DFT results

Compound & Space group & Case & Functional & Remark & Result & observed \\
\hline
ordered W$_{0.5}$Mo$_{0.5}$Si$_{2}$ & - & thin film exposing the (100) face, about 8 Å thick ({001} on the underlying tetragonal axes), with Al for the outermost Si & PBEsol & - & E$_{vac}$ − E$_{F}$ 3.34 eV & - \\
ordered Ga$_{0.2}$Al$_{0.8}$P & #8 & silicon at the aluminum position (SiAl) (site 1 of 2), 1 in 12 & r2SCAN & - & substitutional energy 2.09 eV & - \\
cubic GaN & - & (110) surface, 6.4 Å film & PET-OMat-S (machine-learned potential) & - & surface energy σ 1.71 J/m² & - \\
Se$_{4}$Ti$_{3}$ & #176 & - & PBEsol & - & mean density of states in a window of roughly ±0.4 eV centred on E$_{F}$ 0.554 states/eV per atom & - \\
HgZn4Se3Te2 & R3m & (11-20) surface, 6.2 Å film & r2SCAN & - & electron affinity χ 3.73 eV & - \\
ordered In$_{0.5}$Ga$_{0.5}$Se & #186 & neutral selenium vacancy (VSe) (next to 3 In), 32-atom cell, from the pure elements & MACE-MPA-0+D3(BJ) (machine-learned potential) & - & formation energy E$_{f}$ 2.10 eV & - \\
Hf2Zr2C3N & R-3m & neutral N vacancy, 32-atom cell & r2SCAN & - & mean density of states in a window of roughly ±0.4 eV centred on E$_{F}$ 0.173 states/eV per atom & - \\
ordered Hf$_{0.5}$Ti$_{0.5}$O$_{2}$ & #51 & palladium at the titanium position (PdTi), 1 in 4 & MACE-MPA-0 (machine-learned potential) & - & substitutional energy 8.97 eV & - \\
CuInS$_{2}$ & #194 & (11-20) surface, 7.9 Å film & PBE & - & surface energy σ 0.17 J/m² & - \\
BiBrO$_{4}$Sc$_{2}$ & #123 & - & PBE & - & m$_{e}$* 0.87 mₑ & - \\
Al$_{2}$Ge$_{3}$Li$_{2}$O$_{12}$Si & #1 & - & PBEsol+D3 & - & calculated bandgap energy 3.56 eV & - \\
As$_{2}$BaMn$_{2}$ & #139 & (101) surface, 11.2 Å film & AM05 & not the ground state; doubtful: it includes the strain energy of another functional's geometry & surface energy σ 1.01 J/m² & - \\
Al$_{3}$NiPt & #156 & (11-20) surface, 6.2 Å film & PBE & - & surface energy σ 1.49 J/m² & - \\
Hf$_{3}$N$_{8}$Si$_{3}$ & #146 & indium at the silicon position (InSi), 1 in 6 & LDA & - & net spin magnetization integrated over the cell 1 μB; largest local spin magnetic moment μ$_{spin}$ 0.333 μB & - \\
PdSe$_{2}$ & #205 & silver at the palladium position (AgPd), 1 in 8 & PBE & - & mean density of states in a window of roughly ±0.4 eV centred on E$_{F}$ 0.546 states/eV per atom & - \\
NiPdSi$_{2}$ & #31 & - & r2SCAN & - & volume per atom 13.4 Å3/atom & - \\
MoS$_{3}$SeSn & #6 & - & LDA & doubtful: it includes the strain energy of another functional's geometry & energy of mixing ΔE$_{mix}$ (reference states: SnMoSe$_{4}$ and SnMoS$_{4}$, both in space group P21/m) -4.157 meV per atom & - \\
ε-H$_{2}$Hf & - & tin at the hafnium position (SnHf), 1 in 16 & r2SCAN & - & mean density of states in a window of roughly ±0.4 eV centred on E$_{F}$ 0.227 states/eV per atom & - \\
IS$_{4}$Ti$_{2}$Y & #123 & - & PBEsol & - & a-axis length 4.657 angstrom; c 9.058 angstrom; crystal density 3.717 g/cm³; average nearest-neighbor distance ⟨d$_{NN}$⟩ 2.447 angstrom; minimum nearest-neighbour distance 2.334 angstrom & - \\
wurtzite AsGa & - & (10-10) surface, 10.4 Å film & PBE+D3(BJ) & doubtful: it includes the strain energy of another functional's geometry & surface energy σ 0.72 J/m² & AsGa (zinc-blende, F-43m): surface energy = 0.86 J/m² ((110) face) \\
Mo$_{2}$Si$_{6}$W & #71 & (001) surface, 19.2 Å film & LDA & doubtful: it includes the strain energy of another functional's geometry & surface energy σ 3.10 J/m² & - \\
AsBiCd$_{5}$P$_{2}$Zn & #38 & - & PBE & - & mean density of states in a window of roughly ±0.4 eV centred on E$_{F}$ 0.114 states/eV per atom & - \\
1T-NbS$_{2}$ & - & bromine at the sulfur position (BrS), under +1% of biaxial strain in the (0001) plane, 1 in 18 & LDA (VWN) & - & mean density of states in a window of roughly ±0.4 eV centred on E$_{F}$ 0.403 states/eV per atom & - \\
B1 BiY & - & (001) surface, 15.8 Å film & RPBE & - & mean density of states in a window of roughly ±0.2 eV centred on E$_{F}$ 0.123 states/eV per atom & - \\